## Mn_Al at the 180° (11-20) domain wall in wurtzite AlN, IDB in the armchair configuration, defect charge q = -1, DW area of 107 Å² per defect
LDA on r2SCAN+rVV10 geometries results
remark: not checked against measurements; uncorrected for its images' field, which can attract the wall
binding energy of the defect to the domain wall, positive for attraction: 0.012 eV
absolute energy difference between the two domains: 0.000 eV